Relaxed structures from a DFT study of interstitial Zn at the Sb core of the 30° Shockley partial in GaSb (F-43m)

They can include metastable forms and reference structures, such as a clean host or a free molecule. Learned potentials proposed many of the starting structures, and made any amorphous part.

The defect in the dipole's cell (Ga288Sb288Zn), relaxed in r2SCAN:
577
Lattice="23.1983 -21.2788 1.0439 21.9976 21.2788 -0.9209 0 0 17.3492" pbc="T T T"
Sb 13.517 10.178 -0.39
Ga 16.044 11.053 -0.25
Ga 31.08 11.081 -0.308
Sb 18.605 6.637 -0.198
Sb 26.134 6.628 -0.165
Ga 21.117 7.512 -0.163
Ga 28.629 7.511 -0.221
Sb 21.09 10.168 -0.176
Sb 28.597 10.165 -0.224
Ga 23.597 11.05 -0.17
Sb 16.071 13.717 -0.219
Ga 26.106 14.595 -0.16
Ga 18.671 3.982 -0.127
Ga 26.205 3.975 -0.107
Sb 23.603 13.708 -0.131
Ga 18.595 14.595 -0.144
Sb 18.659 17.252 -0.055
Sb 26.141 17.254 -0.082
Ga 23.839 0.435 0.045
Ga 21.181 18.152 -0.026
Sb 13.893 -0.457 0.139
Ga 16.383 0.452 0.091
Ga 14.011 -3.122 0.295
Ga 29.066 -3.096 0.262
Sb 34.228 -3.878 0.432
Ga 11.577 -6.724 0.542
Ga 34.211 -6.564 0.533
Sb 11.553 -4.075 0.525
Sb 9.071 -7.56 0.649
Ga 6.642 -3.132 0.775
Ga 36.774 -3.038 0.929
Sb 6.787 -0.459 0.932
Zn 10.688 -0.797 1.014
Ga 4.319 0.462 1.046
Sb 44.586 -0.46 1.18
Ga 42.113 0.447 1.246
Sb 4.575 3.117 1.303
Sb 36.933 -0.392 1.407
Ga 7.117 3.999 1.366
Sb 7.181 6.658 1.47
Ga 37.317 4.053 1.622
Sb 37.356 6.691 1.657
Ga 9.718 7.501 1.683
Sb 12.334 3.055 1.833
Sb 34.832 3.22 1.825
Ga 32.362 7.566 1.798
Sb 32.343 10.205 1.828
Ga 12.257 11.098 1.75
Sb 14.806 6.628 1.864
Sb 29.889 6.636 1.937
Sb 17.31 10.173 1.933
Ga 14.862 3.966 1.951
Ga 29.949 3.98 2.004
Sb 22.378 6.627 2.014
Ga 17.327 7.513 1.955
Ga 24.879 7.507 2.005
Sb 24.846 10.161 1.995
Ga 27.345 11.042 1.955
Ga 19.828 11.052 1.989
Sb 19.842 13.711 2.028
Sb 27.337 13.695 1.995
Ga 22.354 14.598 2.047
Sb 32.52 -0.437 2.129
Sb 19.947 3.092 2.063
Sb 27.465 3.088 2.064
Ga 22.448 3.973 2.075
Sb 22.406 17.255 2.135
Ga 24.913 18.157 2.113
Sb 25.135 -0.454 2.206
Ga 20.11 0.443 2.224
Ga 27.626 0.435 2.165
Ga 22.765 -17.267 2.348
Sb 17.627 -0.453 2.269
Sb 20.262 -18.167 2.382
Sb 22.833 -14.612 2.428
Ga 25.343 -13.723 2.438
Ga 22.832 -6.641 2.437
Sb 22.773 -3.987 2.365
Ga 17.752 -3.107 2.386
Ga 25.275 -3.106 2.371
Ga 12.677 0.468 2.376
Ga 17.849 -13.709 2.493
Sb 17.855 -11.06 2.518
Sb 25.369 -11.066 2.47
Ga 20.353 -10.177 2.471
Ga 27.884 -10.186 2.516
Sb 20.332 -7.524 2.452
Sb 27.878 -7.527 2.49
Ga 15.318 -6.659 2.527
Sb 15.266 -4.003 2.465
Sb 30.353 -3.98 2.474
Ga 32.863 -3.054 2.527
Ga 12.851 -10.221 2.647
Ga 30.393 -6.639 2.572
Sb 32.943 -11.097 2.68
Sb 12.84 -7.578 2.682
Sb 35.478 -7.501 2.738
Ga 34.808 0.707 2.659
Ga 7.832 -6.705 2.846
Ga 10.313 -3.213 2.773
Sb 7.828 -4.059 2.921
Ga 38.01 -6.654 2.982
Sb 38.065 -3.993 3.07
Ga 8.03 0.469 3.121
Ga 40.613 -3.128 3.167
Sb 3.066 -0.452 3.2
Ga 0.587 0.453 3.268
Sb 40.886 -0.474 3.4
Ga 38.42 0.39 3.504
Sb 8.39 3.093 3.542
Sb 10.402 -0.617 3.565
Sb 38.539 3.081 3.732
Ga 36.112 7.56 3.843
Ga 10.966 3.89 3.925
Sb 10.986 6.579 3.891
Sb 13.516 10.179 3.948
Ga 33.627 4.172 3.985
Sb 33.591 6.779 3.979
Ga 13.51 7.5 4.005
Ga 31.093 11.047 4.026
Sb 18.603 6.632 4.139
Ga 28.636 7.514 4.112
Sb 28.598 10.163 4.112
Ga 16.039 11.06 4.089
Sb 16.06 13.727 4.122
Sb 16.164 3.082 4.159
Sb 31.21 3.091 4.156
Ga 18.672 3.978 4.212
Ga 26.206 3.969 4.228
Sb 26.142 6.623 4.17
Ga 21.114 7.511 4.174
Sb 21.088 10.166 4.159
Ga 23.595 11.049 4.167
Sb 23.6 13.706 4.205
Ga 18.585 14.597 4.2
Ga 26.102 14.594 4.179
Ga 31.279 0.41 4.308
Sb 23.716 3.087 4.253
Sb 18.639 17.255 4.296
Sb 26.14 17.252 4.259
Ga 21.159 18.154 4.317
Sb 21.398 -0.45 4.388
Sb 28.81 -0.455 4.388
Ga 16.394 0.441 4.439
Ga 23.883 0.436 4.367
Sb 23.997 -18.162 4.509
Ga 26.518 -17.261 4.522
Ga 21.512 -3.102 4.523
Ga 19.02 -17.274 4.57
Sb 19.084 -14.616 4.642
Sb 26.594 -14.604 4.609
Ga 21.583 -13.726 4.605
Sb 21.601 -11.068 4.636
Ga 24.106 -10.183 4.634
Sb 24.091 -7.528 4.615
Ga 26.6 -6.65 4.643
Ga 19.079 -6.646 4.622
Sb 19.021 -3.994 4.553
Sb 26.545 -3.995 4.563
Ga 14.025 -3.146 4.648
Ga 29.051 -3.1 4.605
Sb 13.923 -0.484 4.552
Ga 29.118 -13.724 4.676
Sb 29.155 -11.06 4.7
Ga 16.606 -10.183 4.697
Sb 16.586 -7.534 4.683
Sb 14.12 -11.085 4.788
Ga 31.681 -10.179 4.821
Sb 31.697 -7.502 4.766
Sb 34.245 -3.88 4.766
Ga 11.588 -6.746 4.882
Ga 34.218 -6.566 4.866
Sb 11.577 -4.108 4.896
Sb 9.083 -7.587 4.988
Ga 6.636 -3.12 5.125
Ga 36.814 -3.081 5.244
Ga 34.896 0.701 5.171
Sb 6.766 -0.449 5.273
Ga 4.304 0.469 5.387
Sb 44.517 -0.456 5.545
Ga 42.036 0.447 5.629
Sb 4.571 3.121 5.642
Sb 37.177 -0.463 5.689
Ga 7.116 3.997 5.707
Sb 7.179 6.656 5.81
Ga 37.344 4.056 5.915
Sb 37.366 6.692 5.987
Ga 9.716 7.503 6.021
Sb 34.874 3.198 6.074
Ga 12.254 11.099 6.088
Sb 12.318 3.017 6.167
Sb 14.799 6.613 6.2
Ga 32.355 7.57 6.185
Sb 32.343 10.204 6.189
Ga 14.845 3.944 6.285
Ga 29.94 3.982 6.303
Sb 22.381 6.627 6.348
Sb 29.882 6.636 6.276
Ga 17.32 7.504 6.291
Ga 24.882 7.504 6.337
Sb 17.307 10.166 6.266
Sb 24.844 10.157 6.33
Ga 19.825 11.044 6.325
Ga 27.342 11.032 6.292
Sb 27.329 13.682 6.331
Sb 32.745 -0.378 6.411
Sb 19.956 3.093 6.398
Sb 27.458 3.087 6.404
Ga 22.455 3.974 6.412
Sb 19.841 13.702 6.362
Ga 22.35 14.592 6.382
Ga 24.901 18.154 6.444
Ga 20.161 0.446 6.547
Ga 27.579 0.434 6.546
Sb 22.398 17.249 6.466
Sb 17.694 -0.46 6.581
Sb 25.103 -0.458 6.57
Sb 20.245 -18.166 6.725
Ga 22.752 -17.265 6.69
Sb 22.77 -3.99 6.706
Ga 17.775 -3.114 6.72
Ga 25.27 -3.109 6.711
Ga 12.589 0.407 6.716
Sb 22.826 -14.608 6.768
Ga 17.856 -13.707 6.824
Ga 25.336 -13.717 6.778
Sb 25.368 -11.059 6.808
Ga 20.355 -10.178 6.81
Sb 20.332 -7.526 6.795
Sb 27.886 -7.516 6.827
Ga 22.831 -6.643 6.777
Sb 15.296 -4.023 6.802
Sb 30.376 -3.957 6.806
Ga 32.891 -3.014 6.849
Sb 17.858 -11.059 6.856
Ga 27.885 -10.177 6.857
Ga 15.335 -6.677 6.864
Ga 30.406 -6.622 6.905
Sb 32.941 -11.096 7.018
Ga 12.864 -10.263 6.978
Sb 12.869 -7.634 6.994
Sb 35.471 -7.5 7.079
Ga 10.321 -3.282 7.114
Ga 7.822 -6.722 7.172
Ga 38.001 -6.65 7.332
Sb 7.821 -4.082 7.256
Sb 38.043 -3.986 7.437
Ga 40.585 -3.115 7.517
Sb 3.043 -0.455 7.52
Ga 7.93 0.474 7.494
Ga 0.584 0.46 7.585
Sb 10.296 -0.679 7.696
Sb 40.761 -0.451 7.791
Ga 38.276 0.485 7.94
Sb 8.389 3.087 7.883
Sb 38.506 3.144 8.087
Sb 10.984 6.578 8.225
Ga 36.118 7.538 8.185
Ga 10.976 3.89 8.255
Ga 33.641 4.004 8.298
Sb 33.627 6.659 8.306
Ga 13.509 7.5 8.337
Sb 13.516 10.178 8.283
Sb 28.595 10.155 8.449
Ga 16.042 11.052 8.424
Ga 31.078 11.064 8.363
Sb 16.175 3.086 8.488
Sb 31.175 3.117 8.483
Ga 18.678 3.983 8.543
Sb 18.608 6.637 8.474
Sb 26.133 6.624 8.51
Ga 21.119 7.512 8.51
Ga 28.628 7.503 8.453
Sb 21.088 10.167 8.497
Ga 23.595 11.047 8.504
Sb 16.067 13.716 8.455
Sb 23.594 13.703 8.543
Ga 18.59 14.593 8.531
Ga 26.094 14.589 8.512
Ga 31.403 0.475 8.555
Sb 23.715 3.085 8.594
Ga 26.207 3.973 8.567
Sb 26.12 17.245 8.59
Sb 18.649 17.25 8.62
Sb 21.375 -0.452 8.748
Sb 28.911 -0.447 8.689
Ga 16.47 0.449 8.729
Ga 23.854 0.434 8.726
Ga 21.166 18.151 8.651
Sb 23.997 -18.158 8.844
Sb 14.027 -0.488 8.792
Ga 19.014 -17.267 8.916
Ga 26.516 -17.254 8.858
Sb 26.592 -14.599 8.945
Ga 21.578 -13.722 8.947
Sb 19.021 -3.997 8.899
Sb 26.554 -3.985 8.9
Ga 21.51 -3.105 8.865
Ga 29.065 -3.096 8.937
Sb 19.076 -14.609 8.985
Ga 29.118 -13.727 9.015
Sb 21.601 -11.065 8.976
Sb 29.154 -11.061 9.038
Ga 16.602 -10.196 9.038
Ga 24.107 -10.179 8.974
Sb 16.584 -7.545 9.03
Sb 24.096 -7.523 8.954
Ga 19.075 -6.65 8.966
Ga 26.606 -6.642 8.98
Ga 14.042 -3.15 8.969
Sb 14.113 -11.1 9.14
Sb 31.691 -7.5 9.105
Sb 34.227 -3.876 9.106
Ga 31.679 -10.177 9.158
Ga 11.614 -6.837 9.18
Ga 34.21 -6.562 9.207
Sb 11.632 -4.223 9.169
Sb 9.081 -7.582 9.316
Ga 6.61 -3.13 9.445
Ga 36.774 -3.036 9.604
Sb 6.648 -0.453 9.609
Ga 4.21 0.483 9.726
Sb 44.554 -0.46 9.866
Ga 42.09 0.449 9.927
Sb 4.562 3.124 9.979
Ga 7.121 3.986 10.048
Sb 36.937 -0.391 10.084
Sb 7.178 6.649 10.15
Ga 37.318 4.053 10.305
Sb 37.356 6.691 10.347
Ga 9.715 7.502 10.355
Ga 12.256 11.098 10.423
Sb 12.364 3.046 10.485
Sb 34.832 3.22 10.502
Sb 14.814 6.635 10.531
Ga 32.362 7.561 10.473
Sb 32.344 10.199 10.501
Ga 14.872 3.976 10.614
Sb 29.888 6.633 10.612
Ga 17.332 7.518 10.627
Sb 17.312 10.176 10.606
Ga 27.344 11.037 10.626
Sb 10.365 -0.682 10.652
Sb 19.95 3.093 10.736
Sb 27.465 3.088 10.74
Ga 22.45 3.974 10.748
Ga 29.949 3.978 10.68
Sb 22.379 6.627 10.687
Ga 24.88 7.506 10.679
Sb 24.845 10.159 10.669
Ga 19.829 11.053 10.663
Sb 19.84 13.71 10.703
Sb 27.334 13.688 10.66
Ga 22.35 14.595 10.721
Sb 32.521 -0.436 10.805
Ga 27.625 0.434 10.846
Sb 22.396 17.252 10.808
Ga 24.9 18.152 10.783
Sb 17.648 -0.454 10.94
Sb 25.134 -0.454 10.893
Ga 12.734 0.436 10.889
Ga 20.124 0.445 10.904
Ga 22.755 -17.262 11.026
Sb 22.774 -3.987 11.047
Ga 25.275 -3.105 11.049
Sb 20.253 -18.166 11.059
Sb 22.827 -14.608 11.105
Ga 25.337 -13.719 11.117
Sb 25.366 -11.062 11.147
Sb 20.332 -7.524 11.136
Ga 22.833 -6.641 11.116
Sb 15.289 -4.018 11.139
Sb 30.353 -3.978 11.15
Ga 17.767 -3.108 11.06
Ga 17.849 -13.709 11.173
Sb 17.855 -11.06 11.201
Ga 20.353 -10.177 11.151
Ga 27.881 -10.182 11.194
Sb 27.877 -7.524 11.166
Ga 15.326 -6.671 11.202
Ga 30.393 -6.638 11.248
Ga 32.862 -3.053 11.203
Ga 12.859 -10.246 11.329
Ga 10.338 -3.27 11.266
Ga 34.811 0.707 11.336
Sb 32.941 -11.096 11.353
Sb 12.855 -7.612 11.354
Sb 35.477 -7.501 11.412
Ga 7.828 -6.713 11.503
Sb 7.841 -4.07 11.56
Ga 38.01 -6.654 11.657
Sb 38.063 -3.993 11.746
Ga 8.111 0.445 11.667
Ga 40.611 -3.129 11.846
Sb 3.017 -0.458 11.882
Ga 0.551 0.458 11.954
Sb 40.883 -0.475 12.087
Ga 38.418 0.388 12.188
Sb 8.436 3.064 12.199
Sb 38.538 3.079 12.413
Ga 36.109 7.572 12.532
Ga 11.001 3.896 12.572
Sb 10.995 6.583 12.556
Sb 13.519 10.183 12.621
Ga 33.627 4.174 12.662
Sb 33.59 6.782 12.657
Ga 13.518 7.505 12.672
Ga 31.094 11.052 12.696
Sb 16.163 3.093 12.825
Sb 31.211 3.093 12.832
Sb 18.604 6.634 12.812
Sb 26.142 6.624 12.845
Ga 21.115 7.511 12.848
Ga 28.636 7.516 12.786
Sb 21.09 10.167 12.834
Sb 28.599 10.166 12.784
Ga 23.597 11.05 12.841
Ga 16.042 11.063 12.763
Sb 16.062 13.729 12.797
Ga 26.106 14.594 12.845
Sb 23.713 3.088 12.93
Ga 18.673 3.979 12.883
Ga 26.205 3.97 12.903
Sb 23.604 13.707 12.877
Ga 18.587 14.597 12.877
Sb 26.148 17.252 12.918
Ga 31.28 0.411 12.985
Sb 18.642 17.255 12.973
Ga 21.163 18.153 12.996
Sb 13.875 -0.481 13.12
Sb 28.812 -0.454 13.066
Sb 21.381 -0.448 13.081
Ga 16.35 0.448 13.068
Ga 23.871 0.437 13.052
Sb 23.992 -18.159 13.183
Ga 19.018 -17.273 13.249
Ga 26.514 -17.258 13.198
Sb 19.016 -3.988 13.238
Sb 26.546 -3.994 13.241
Ga 21.508 -3.1 13.204
Sb 19.083 -14.616 13.322
Sb 26.592 -14.602 13.285
Ga 21.582 -13.725 13.284
Sb 21.601 -11.068 13.315
Ga 24.106 -10.183 13.313
Sb 24.092 -7.527 13.294
Ga 19.074 -6.641 13.304
Ga 26.6 -6.648 13.32
Ga 14.022 -3.135 13.295
Ga 29.052 -3.099 13.282
Ga 29.117 -13.725 13.351
Sb 29.156 -11.06 13.374
Ga 16.603 -10.178 13.379
Sb 16.58 -7.529 13.37
Sb 31.698 -7.503 13.441
Sb 34.245 -3.882 13.441
Sb 14.113 -11.07 13.489
Ga 31.682 -10.18 13.496
Ga 11.571 -6.701 13.5
Ga 34.218 -6.567 13.542
Sb 11.555 -4.051 13.468
Sb 9.08 -7.581 13.649
Ga 6.652 -3.133 13.767
Ga 34.896 0.701 13.849
Ga 36.814 -3.083 13.921
Sb 6.842 -0.462 13.855
Ga 4.361 0.461 13.995
Sb 44.52 -0.458 14.24
Ga 42.039 0.445 14.317
Sb 4.586 3.113 14.302
Sb 37.174 -0.465 14.37
Ga 7.135 3.978 14.359
Sb 7.189 6.644 14.473
Ga 37.343 4.058 14.594
Sb 37.366 6.694 14.668
Ga 9.722 7.497 14.689
Sb 12.344 3.062 14.827
Sb 34.873 3.198 14.75
Ga 12.256 11.097 14.762
Sb 14.81 6.634 14.873
Ga 32.356 7.582 14.86
Sb 17.314 10.175 14.941
Sb 32.34 10.22 14.865
Ga 14.864 3.974 14.956
Ga 29.941 3.988 14.978
Sb 22.377 6.625 15.024
Sb 29.883 6.644 14.952
Ga 17.33 7.516 14.965
Ga 24.879 7.504 15.013
Sb 24.843 10.157 15.005
Ga 27.342 11.034 14.965
Ga 19.832 11.051 15
Sb 19.85 13.708 15.037
Sb 27.328 13.685 15.002
Sb 32.747 -0.379 15.086
Sb 19.946 3.093 15.075
Sb 27.459 3.09 15.079
Ga 22.448 3.971 15.088
Ga 22.362 14.597 15.056
Sb 22.419 17.254 15.139
Ga 24.928 18.159 15.113
Sb 25.102 -0.456 15.248
Ga 20.098 0.444 15.226
Ga 27.579 0.437 15.222
Sb 17.606 -0.447 15.259
Ga 12.652 0.457 15.265
Sb 20.247 -18.167 15.402
Ga 22.755 -17.266 15.368
Sb 22.828 -14.61 15.445
Sb 22.768 -3.988 15.385
Ga 17.749 -3.1 15.395
Ga 25.269 -3.107 15.388
Ga 17.855 -13.705 15.503
Ga 25.338 -13.719 15.456
Sb 17.856 -11.056 15.535
Sb 25.371 -11.061 15.484
Ga 20.353 -10.176 15.487
Ga 27.887 -10.177 15.53
Sb 20.329 -7.523 15.472
Sb 27.888 -7.516 15.502
Ga 15.312 -6.654 15.539
Ga 22.83 -6.641 15.454
Sb 15.265 -3.999 15.474
Sb 30.377 -3.958 15.481
Ga 32.891 -3.015 15.525
Ga 30.407 -6.623 15.58
Sb 32.944 -11.101 15.691
Ga 12.842 -10.19 15.66
Sb 12.82 -7.539 15.673
Ga 10.307 -3.287 15.685
Sb 35.473 -7.502 15.754
Ga 7.821 -6.723 15.839
Sb 7.817 -4.083 15.914
Sb 10.326 -0.655 15.868
Ga 38.003 -6.651 16.008
Sb 38.045 -3.987 16.113
Ga 7.962 0.488 16.094
Ga 40.588 -3.117 16.194
Sb 3.129 -0.452 16.176
Ga 0.647 0.452 16.254
Sb 40.762 -0.453 16.472
Ga 38.277 0.482 16.618
Sb 8.397 3.092 16.551
Sb 38.51 3.14 16.76
Ga 10.979 3.886 16.922
Sb 10.987 6.576 16.901
Ga 36.111 7.559 16.854
Ga 33.641 4.009 16.972
Sb 33.626 6.666 16.98
Ga 13.512 7.5 17.014
Ga 31.405 0.477 17.228
Sb 16.162 3.092 17.168
Sb 31.175 3.12 17.157
Sb 23.713 3.087 17.269
Sb 21.352 -0.45 17.412
Sb 28.914 -0.447 17.361
Sb 24.012 -18.163 17.514
Ga 26.531 -17.266 17.527
Ga 21.498 -3.102 17.538
Ga 19.017 -17.269 17.591
Sb 26.601 -14.609 17.617
Ga 21.581 -13.724 17.621
Sb 21.604 -11.067 17.65
Ga 24.109 -10.18 17.649
Sb 24.098 -7.524 17.627
Ga 19.065 -6.643 17.637
Sb 19.004 -3.989 17.569
Sb 26.556 -3.986 17.573
Sb 19.079 -14.611 17.659
Ga 29.125 -13.731 17.679
Sb 29.158 -11.065 17.708
Ga 16.595 -10.185 17.712
Sb 16.57 -7.532 17.7
Ga 26.608 -6.643 17.653
Sb 14.101 -11.071 17.805
Ga 31.682 -10.181 17.831
Sb 31.693 -7.503 17.78
